First-principles data

Task: estimate the MACE-MPA-0 (machine-learned potential) result for orthorhombic Ge$_3$TaTi$_2$ [Pmmm].
Answer: minimum optical phonon frequency ω$_{min}$ at the Γ point (imaginary modes negative) -106.6 cm⁻¹

Q: What does mBEEF give for rhombohedral AlBaCaPt [R3m]?
A: The atomic volume is 33.8 Å³/atom.

Q: What does LDA give for trigonal CdMg$_2$O$_3$ [P$\bar{3}$m1] (+1.6% biaxial strain in the (10-10) plane)?
A: The atomic volume is 10.6 Å³/atom.

Task: estimate the r²SCAN result for rhombohedral MnO$_3$Si [R$\bar{3}$] (+1.6% biaxial strain in the (0001) plane).
Answer: calculated smallest direct gap 3.663 eV